Computed values

Formula  Case  Theory  Remark  Nuclear quadrupole coupling constant C_Q of ⁷¹Ga [MHz]
amorphous InGaZnO4 of low density (5.24 g/cm³)  Ga atom (bonded to 4 O; 2.46 Å from the defect) at interstitial H (charge -1; as a hydroxyl; nearest metals Ga at 2.5 Å, Zn at 2.5 Å, In at 2.7 Å, Zn at 3.0 Å and In at 3.1 Å)  HSE06 on r2SCAN geometries  such values missed their lab check; a learned potential made the glass; it may ionize in a larger cell; metals trap two of the electrons, and in HSE06 such forms are almost never as stable as charge +1; includes a lasting rearrangement of the glass  -13.3